## monoclinic Tl3OsBr2Cl6 in C2/m, No. 12
r²SCAN+rVV10 results
computed band gap Eg: 0.4 eV

## cubic Li2PdPb intermetallic in F-43m, No. 216
HSE06 hybrid DFT results
computed band gap Eg: 0.0 eV

## hexagonal BaFe2Ga9 intermetallic in P6/mmm, No. 191
r2SCAN meta-GGA results
computed band gap Eg: 0.0 eV

## monoclinic Cs3Cu5O4 (cesium copper oxide) in P2_1/c, No. 14
HSE06 hybrid DFT results
computed band gap Eg: 3.1 eV

## monoclinic ordered Hg0.5Zn0.5S in Cm, No. 8
GW (G₀W₀@r²SCAN) results
computed band gap Eg: 1.6 eV

## BaHf(AsO4)2 in C2/m
GW (G₀W₀@r²SCAN) results
computed band gap Eg: 7.2 eV

## orthorhombic HfPTe in Immm, No. 71
HSE06 hybrid DFT results
computed band gap Eg: 0.0 eV

## Y3RuSe in P21/m
r²SCAN+rVV10 results
computed band gap Eg: 0.0 eV

## TlCu2TeCl8 in P-1
HSE06 hybrid DFT results
computed band gap Eg: 0.7 eV

## orthorhombic MnRhP2 (manganese rhodium phosphide) in Pmc2_1, No. 26
HSE06 hybrid DFT results
computed band gap Eg: 0.0 eV

## rhombohedral Co2ZnC (cobalt zinc carbide) in R3m, No. 160
r2SCAN meta-GGA results
computed band gap Eg: 0.0 eV

## BaCuBr4 in I-4m2
HSE06 hybrid DFT results
computed band gap Eg: 2.1 eV

## CaAg6Au6 in Immm
r2SCAN meta-GGA results
computed band gap Eg: 0.0 eV

## LiCu3HfS4 in P-43m
HSE06 hybrid DFT results
computed band gap Eg: 3.2 eV

## hexagonal LaMn2Al9 intermetallic in P6/mmm, No. 191
r2SCAN meta-GGA results
computed band gap Eg: 0.0 eV

## Fr2AgAlCl6 in Fm-3m
r²SCAN+rVV10 results
computed band gap Eg: 2.8 eV

## orthorhombic Pu2O(AsO4)2 in C222_1, No. 20
r²SCAN+U results
computed band gap Eg: 1.6 eV

## rhombohedral Sc3MgPd4 intermetallic in R-3m, No. 166
r2SCAN meta-GGA results
computed band gap Eg: 0.0 eV

## orthorhombic Ca2RhCu2 intermetallic in Immm, No. 71
r2SCAN meta-GGA results
computed band gap Eg: 0.0 eV

## trigonal K2LiMnCl6 (potassium lithium manganese chloride) in P-3m1, No. 164
r²SCAN+U+rVV10 results
computed band gap Eg: 0.0 eV

## LiTaF6 in R-3
GW (G₀W₀@r²SCAN) results
computed band gap Eg: 11.3 eV

## Ni(SO4)2 in R3
HSE06 hybrid DFT results
computed band gap Eg: 1.6 eV

## orthorhombic La5IrSn2 intermetallic in Pbam, No. 55
r2SCAN meta-GGA results
computed band gap Eg: 0.0 eV

## monoclinic TlPuTeO6 in C2/m, No. 12
HSE06 hybrid DFT results
computed band gap Eg: 2.2 eV